Computed values

The complex formed by an Au substitutional and a N substitutional in Si (charge +1, spin 1/2, about C1 symmetry, nucleus: Si with 4 Si at 2.35 to 2.39 Å, 5.97 Å from the atom with the most spin) was studied in DD-PBE0 on HSE06 geometries (remark: the isotropic part lacks core polarization), where its isotropic part of the ²⁹Si hyperfine tensor equals -10.9 MHz and its A_dip(²⁹Si) (A∥ = A_iso + 2A_dip) equals -3.07 MHz.